LuCrSe3 [R3c] was studied in r2SCAN+rVV10, where its calculated minimum direct energy gap equals 0.54 eV.

orthorhombic K4Sb2S7 [Fmm2] was studied in HSE, where its calculated minimum direct energy gap equals 2.96 eV.